Calculations on a Ga atom (neighbours O at 1.85, 1.86 and 1.97 Å; H at 1.55 Å; nearest metal Ga at 2.99 Å; 1.55 Å from the defect) at interstitial H (charge -1; as H on metal; nearest metals Ga at 1.6 Å, Zn at 2.9 Å, Ga at 3.2 Å, In at 3.2 Å and Ga at 3.3 Å) in amorphous InGaZnO₄ with HSE06 on r2SCAN geometries (remark: such values missed their lab check; a learned potential made the glass; usually not the lowest form at this charge) yield a ⁷¹Ga quadrupolar coupling constant C_Q of 37.5 MHz and an EFG asymmetry parameter η of 0.43.